Computed values

ScTaN2 [P63/mmc] by DFT-r2SCAN -> net moment 0.0 μB/atom
Zn2AlTaN4 [Pm] by DFT-HSE06 -> net moment 0.0 μB/atom
AcVO3 [Pm-3m] by DFT-r2SCAN -> net moment 0.0 μB/atom
ReB3 [P-6m2] by DFT-r2SCAN -> net moment 0.0 μB/atom
YNi2B2C [I4/mmm] by DFT-r2SCAN -> net moment 0.0 μB/atom
ZrTe2Se [P21/m] by r2SCAN+D4 -> net moment 0.0 μB/atom
Mo2C8O2NCl4 [Amm2] by DFT-PBEsol -> net moment 0.0 μB/atom
AgMnSe2 [P3m1] by DFT-r2SCAN -> net moment 1.0 μB/atom
CsCaInS3 [Pnma] by vdW-DF3-opt2 -> net moment 0.0 μB/atom
Ti5O8 [Cm] by DFT-r2SCAN -> net moment 0.0 μB/atom
Y4As3Se [Pm-3m] by r2SCAN+rVV10 -> net moment 0.0 μB/atom
Sc5Hf2N7 [C2/m] by DFT-r2SCAN -> net moment 0.0 μB/atom
Na5Cu7O6 [Immm] by DFT-HSE06 -> net moment 0.0 μB/atom
TlCuS [P4/nmm] by r2SCAN+rVV10 -> net moment 0.0 μB/atom
PrNi2Si2 [I4/mmm] by DFT-r2SCAN (remark: 4f moments left out) -> net moment 0.0 μB/atom
YGeAsO6 [P312] by DFT-HSE06 -> net moment 0.0 μB/atom
AlB2-type LuB2 [P6/mmm] by DFT-r2SCAN -> net moment 0.0 μB/atom
Sc3TiNb4N [P4/mmm] by DFT-r2SCAN -> net moment 0.0 μB/atom
half-Heusler MnNiAs by DFT-r2SCAN -> net moment 1.3 μB/atom
CaRhIn4 [Pmma] by DFT-r2SCAN -> net moment 0.0 μB/atom
Ca7YPd8 [Pmm2] by DFT-r2SCAN -> net moment 0.0 μB/atom
Mg4NiO5 [P-3m1] by r2SCAN+U (remark: the magnetic order is undecided) -> net moment 0.1 μB/atom
Ti6ReN4 [I4/mmm] by DFT-PBEsol -> net moment 0.0 μB/atom
AcTiO3 [I4/mcm] by DFT-r2SCAN -> net moment 0.0 μB/atom
YCo2Si2 [P4/nmm] by DFT-r2SCAN -> net moment 0.0 μB/atom
La5Ir3 [P4/ncc] by DFT-r2SCAN -> net moment 0.0 μB/atom
NaCa2C6S2 [P3m1] by DFT-r2SCAN -> net moment 0.0 μB/atom
La2Au3In5 [Cmc21] by DFT-r2SCAN -> net moment 0.0 μB/atom
K4PbGe3 [P-4b2] by DFT-r2SCAN -> net moment 0.0 μB/atom
WAlB [Cmcm] by DFT-PBEsol -> net moment 0.0 μB/atom
NiSb2O6 [P42/mnm] by r2SCAN+U -> net moment 0.0 μB/atom
RbBaTiNbO6 [R3m] by DFT-r2SCAN -> net moment 0.0 μB/atom